Calculated properties

With HSE06+D3, we obtain for orthorhombic CuC2N3 [Cmcm] a theoretical smallest direct gap of 4.137 eV.

Calculations on trigonal Cu2GaAl2 [P-3m1] with SevenNet-l3i5 (machine-learned potential) (remark: without LO-TO splitting) yield a maximum zone-center phonon frequency (no LO-TO splitting) of 330 cm^-1.

Calculations on monoclinic AlGaSb2O8 [P2] with AK13 (remark: doubtful) yield a directional harmonic mean hole mass ⟨1/m_h*⟩⁻¹ of 4.342 mₑ.

With HSEsol, we obtain for hexagonal FeGe [P6/mmm] (-3.6% [1-100] uniaxial strain) a net magnetic moment μ of 1.28 μ_B/atom. Experimentally, unstrained FeGe (B20, P213) has a saturation moment per atom of 0.5 μB (bulk, field-saturated helimagnet).